r²SCAN+rVV10 gives Fm-3m CaO(100) on F-43m CdTe(100) a work of separation of 0.596 J/m², a shortest distance across of 2.26 Å and an interface dipole of -1.81 eV.
r²SCAN+rVV10 with HSE06 band edges predicts that a Rh (001) coating on ZnTiO$_{3}$ (0001) has an electron barrier of 2.02 eV.
r²SCAN+rVV10 gives P21/c MoO2(100) on Fd-3m ZnGa2O4(111) (remark: this method failed a lab check: work of separation) a work of separation of 1.63 J/m².
r²SCAN+rVV10 gives GaSb (100) with a MoB (001) overlayer a shortest distance across of 2.32 Å and an interface dipole of -0.329 eV.
r²SCAN+rVV10 with HSE06 band edges predicts that a NaCl (100)/ZnAl$_{2}$O$_{4}$ (110) junction, fit 3 has a valence offset (film less substrate) of -0.613 eV and a conduction offset (film less substrate) of 0.0334 eV.
DFT-PBEsol gives BaTaO3 in Pm-3m a density of 9.02 g/cm³, an energy above competing phases of 0 meV/atom and a states at Fermi level of 0.23 per eV per atom.
r²SCAN+rVV10 predicts that Ti$_{3}$O (0001) with a Tl (0001) overlayer has a work of separation of 2.29 J/m², a shortest distance across of 2.83 Å and a contact potential of -0.880 eV.
r²SCAN+rVV10 predicts that I41/amd WB(001) on Pm-3m YbHg(110) has a work of separation of 2.59 J/m², a shortest distance across of 2.33 Å and a contact potential of 1.23 eV.